DFT results

monoclinic Au2Ag3 (space group C2/m, #12) by MS-B86bl (remark: doubtful: it includes the strain energy of another functional's geometry) => formation energy -0.06 eV/atom
RaBiO2I (space group Cmcm), Se substituting for I, 1 in 8 by hybrid DFT (HSE06) => calculated widest gap near the Fermi level 2.167 eV, calculated gap between filled and empty levels 1.476 eV, net spin moment of the cell 1 μB
IrRh2Al8 (space group P1), neutral Rh-on-Al antisite (site 8 of 8), 33-atom cell by AM05 => density of states within about 0.4 eV of the Fermi level 0.361 states/eV per atom
monoclinic La6GeTe3S2 (space group C2/m, #12), substitutional I impurity at the Te site (I_Te) (site 2 of 2), 1-in-9 replacement by hybrid DFT (HSE06) => density of states within about 0.4 eV of the Fermi level 0.357 states/eV per atom
La2Ir4AlSn3 (space group P-4m2), Cd substituting for Al, 1 in 4 by PET-OMAD-S (machine-learned potential) => substitution energy 0.98 eV
NdTeCl, (001) film, about 8 Å thick, with S for the outermost Te by DFT (LDA) => net magnetic moment 1.00 μB/atom
Ta3WRu2 (space group Imma), (001) surface, 6.7 Å film by hybrid DFT (HSE06) => work function 4.81 eV
CaTcF6 (space group Fm-3m) by TPSS (remark: doubtful: the average over energy may be far from the value at the Fermi level itself, and can even change the other way) => density of states within about 0.4 eV of the Fermi level 1.032 states/eV per atom
MgRh2Bi4 (space group R-3m), Pb substituting for Mg, 1 in 4 by DFT (r2SCAN) => lattice constant a 4.592 Å, lattice constant c 28.61 Å, mean distance from the doped site to its 8 nearest neighbours 3.093 Å, change in volume per atom 1.836 %
orthorhombic SrInSn4(010) surface (space group Immm, #71), 7.0 Å thick film by DFT-PBEsol => work function 3.92 eV
tetragonal CaGa3Al (space group I4mm, #107), substitutional Zn impurity at the Al site (Zn_Al), 1-in-9 replacement by r²SCAN+D3(BJ) (remark: doubtful) => density of states within about 0.4 eV of the Fermi level 0.223 states/eV per atom
orthorhombic Ga2B3P5 (space group Imm2, #44) by DFT-PBEsol => calculated gap between filled and empty levels 0.000 eV